{"formula": "substitutional silicon defect (Si_C) near the SiO2-on-SiC interface (4H polytype, (1-100) plane)", "case": "in 4H-SiC, 0.7 Å from interface 1, site coordinated by 4 Si", "xc": "HSE06", "remark": "one site in one model; includes a wider rearrangement of the stack; a charge may be bound only by the small cell; this method missed its lab check; includes rebonding", "fixed-geometry +1 → 0 level above the valence-band edge of 4H-SiC [eV]": 1.80, "E_relax after vertical transition (+1 → 0) [eV]": 1.10, "fixed-geometry 0 → +1 level above the valence-band edge of 4H-SiC [eV]": 0.10, "E_relax after vertical transition (0 → +1) [eV]": 0.59, "ΔQ (+1/0) [amu^½ Å]": 2.8}